{"compound": "hexagonal Zr6InSi", "space_group": "P-6m2", "method": "SCAN", "optical reflectivity at a wavelength of 589 nm [%]": 56.29, "refractive index n (λ = 589 nm)": 3.224, "extinction coefficient k at 589 nm": 3.415, "refractive index n (λ = 193 nm)": 1.466, "extinction coefficient k at 193 nm": 2.446}
{"compound": "IrSn2", "space_group": "Fm-3m", "system": "-0.8% biaxial strain in the (001) plane", "method": "PBEsol", "DOS near EF (about ±0.2 eV) [states/eV per atom]": 0.424, "average vF [10⁵ m/s]": 7.659, "energy relative to the unstrained structure [meV per atom]": 1.485, "average in-plane stress (σxx + σyy)/2 (tensile > 0) [GPa]": -1.333}
{"compound": "V6SnGe", "space_group": "Pm-3", "method": "HSE06", "remark": "doubtful: the cells may be in different spin or electronic states, so their differences needn't come from the stated change", "DOS near EF (about ±0.2 eV) [states/eV per atom]": 0.855}
{"compound": "MgPdRuGe2", "space_group": "I-4m2", "method": "MACE-MPA-0 (machine-learned potential)", "compression modulus [GPa]": 114}